First-principles data

| crystal | case | theory | remark | energy to move a solute from an interstitial site in bulk TiSi₂ to the TiSi₂ fracture surface (negative if bound) [eV] |
|---|---|---|---|---|
| interstitial N at the coherent interface of C54 TiSi2(001) with O-terminated α-quartz SiO2(0001) | solute coverage of one atom per 0.59 nm², surface unit cells matched 1:1, relative rotation 0.1°, -2.9% and -3.4% strain on SiO₂, a < b < c setting | r2SCAN | not checked against measurements; an idealized interface, with no sites tried inside the SiO2; the host has moments that may be an artifact; the conductor would break within itself first; the fracture surfaces are metastable; the bare oxygen-rich face may have a lower form | -2.56 |